(2×1) Si(100) with H on every dimer atom, one each, etch step (*Si)2(*SiH)SiF + HF(g) + HF(g) → (*Si)2SiF2 + *SiH2 + HF(g) (HF breaking the Si-Si dimer bond, with a second HF as the proton's relay), 1.18 nm² surface cell | r2SCAN+rVV10 (remark: other bonds change too) | ΔZPE of activation from the adsorbed state -0.12 eV | change in zero-point energy from the separated reactants to the transition state 0.03 eV
α-cristobalite SiO₂(101) surface with 4.9 single silanols/nm², etch step (*O)2SiCl2 + HCl(g) → (*O)SiCl3 + *OH (HCl breaking the Si-O back bond; once the site has reacted with 1 HCl), 1.63 nm² surface cell | r2SCAN+rVV10 | ZPE correction to Ea (adsorbed state → TS) 0.01 eV | vibrational zero-point correction to the saddle-point energy relative to the infinitely separated reactants 0.07 eV | ZPE correction to E_ads (before reaction) 0.06 eV | change in zero-point energy from the separated reactants to the product 0.13 eV
H/GaN(0001), with the reaction site excluded from the H coverage, reaction H2O(g) + C2H5* → OH* + C2H6(g) (exchange with a surface group; the molecule's H atom bonds to the surface group's C atom, and the rest of the molecule stays on the surface) at a surface Ga atom, 0.75 ML H coverage, H on an adjacent Ga, 1.05 nm² surface cell | r2SCAN+rVV10 | zero-point vibrational energy (ZPVE) correction to the barrier height, measured from the adsorbed state -0.12 eV | ZPE contribution to the saddle-point energy relative to the separated reactants -0.01 eV | ΔZPE_ads before reaction 0.11 eV | zero-point energy correction to the reaction energy from the separated reactants to the separated products 0.04 eV
β-Si3N4(0001) with 6.0 NH2 and 6.0 NH per nm², reaction N-H* + N-Mg(C5H5)* → (N)2Mg* + CpH (later ligand exchange; following N-H* + MgCp2 → N-Mg(C5H5)* + CpH; the grafted Mg is bonded to one N and two NH2 of the surface), 1.50 nm² cell | r2SCAN+rVV10 | ZPE correction to Ea -0.11 eV | ΔZPE (reactants → separated products) -0.06 eV
Ge(100)-(2×1), with one H on each dimer atom, etch step (*Ge)2GeI2 + HI(g) → (*Ge)GeI3 + *GeH (HI breaking the Ge-Ge back bond; once the site has reacted with 1 HI), 1.28 nm² cell | r2SCAN+rVV10 | ZPE correction to Ea (adsorbed state → TS) -0.05 eV | vibrational zero-point correction to the saddle-point energy relative to the infinitely separated reactants -0.02 eV | ZPE correction to E_ads (before reaction) 0.02 eV | change in zero-point energy from the separated reactants to the product 0.06 eV
hydroxylated α-Al2O3(0001), with 15.3 bridging OH per nm², reaction O-H* + (O)2Zr(NEtMe)2* → (O)3Zr(NEtMe)* + HNEtMe (later ligand exchange; following O-H* + Zr(NEtMe)4 → O-Zr(NEtMe)3* + HNEtMe and then O-H* + O-Zr(NEtMe)3* → (O)2Zr(NEtMe)2* + HNEtMe; the grafted Zr is bonded to two O and one OH of the surface), 1.37 nm² cell | r2SCAN+rVV10 | ZPE correction to Ea -0.08 eV | ΔZPE (reactants → separated products) 0.02 eV
amorphous-state HfF₄, ligand transfer F* + Al(C2H5)3 → C2H5* + AlF(C2H5)2, which hands C2H5 to a top Hf atom (originally bonded to 6 F), 1.39 nm² surface cell | r2SCAN+rVV10 (remark: one site of one small amorphous model) | ΔZPE of activation from the adsorbed state -0.02 eV | change in zero-point energy from the separated reactants to the transition state 0.00 eV | zero-point energy correction to the pre-reaction adsorption energy 0.02 eV | zero-point energy correction to the reaction energy, from separated reactants to separated products -0.02 eV
hydroxylated monoclinic ZrO2(-111), with 2.3 terminal OH, 2.3 bridging OH and 2.3 H2O per nm², reaction O-H* + Sn(NMe2)4 → O-Sn(NMe2)3* + HNMe2 (first ligand exchange), 1.33 nm² cell | r2SCAN+rVV10 | zero-point vibrational energy (ZPVE) correction to the barrier height, measured from the adsorbed state -0.08 eV | ZPE contribution to the saddle-point energy relative to the separated reactants -0.05 eV | ΔZPE_ads before reaction 0.03 eV | zero-point energy correction to the reaction energy from the separated reactants to the separated products -0.02 eV